Ba2YMoO6 (barium yttrium molybdenum oxide) in Fm-3m, No. 225 by PBEsol → N(E) within ~0.4 eV of E_F 0.350 states/eV per atom
ordered TiPtSe3.5Te0.5 in Pm, No. 6, point defect V_Se^0 (site 6 of 7), 24-atom supercell by rVV10 → N(E) within ~0.4 eV of E_F 0.516 states/eV per atom
Ta2WMo2Si3 (tantalum tungsten molybdenum silicide) in C2/c, No. 15, point defect Ti_Ta, substitution level 1/8 by PBEsol → N(E) within ~0.4 eV of E_F 0.506 states/eV per atom
rhodium, point defect Mn_Rh, substitution level 1/27 by BEEF-vdW → N(E) within ~0.4 eV of E_F 1.414 states/eV per atom, spin polarisation in the vicinity of the Fermi level 4.17 %, M_tot per cell 0.953 μ_B, largest local magnetic moment (spin contribution) 3.048 μ_B
α-diniobium carbide in Pnma, No. 62, point defect Ti_Nb (site 2 of 2), substitution level 1/16 by HSE06 → N(E) within ~0.4 eV of E_F 0.319 states/eV per atom
ordered Zr0.75Ti0.25As in P3m1, No. 156, point defect V_Zr^0 (site 2 of 3), 32-atom supercell by r2SCAN+D3(BJ) → N(E) within ~0.4 eV of E_F 0.423 states/eV per atom
ZrWMo2S8 (zirconium tungsten molybdenum sulfide) in P3m1, No. 156 by optB88-vdW → N(E) within ~0.4 eV of E_F 0.142 states/eV per atom
intermetallic NbNi7 in P-6m2, No. 187 by PBEsol (remark: doubtful: the average over energy may be far from the value at the Fermi level itself, and can even change the other way) → N(E) within ~0.4 eV of E_F 1.431 states/eV per atom
Ni2PTe2 in P63/mmc, No. 194, point defect Pt_Ni, substitution level 1/12 by HSE06+D3(BJ) → N(E) within ~0.4 eV of E_F 0.406 states/eV per atom
intermetallic Zr5Co2Ga in I4/mcm, No. 140, point defect Sn_Ga, substitution level 1/4 by r2SCAN → N(E) within ~0.4 eV of E_F 1.023 states/eV per atom
intermetallic ZrAgZn2 in P4/mmm, No. 123, point defect Zr_Ag^0, 32-atom supercell by HSE06 → N(E) within ~0.4 eV of E_F 0.452 states/eV per atom
L12 Pd3Ti in Pm-3m, No. 221, point defect Sc_Ti, substitution level 1/8 by MS-PBEl (remark: doubtful: the k-mesh, or the interpolation on it, may be too coarse) → N(E) within ~0.4 eV of E_F 0.236 states/eV per atom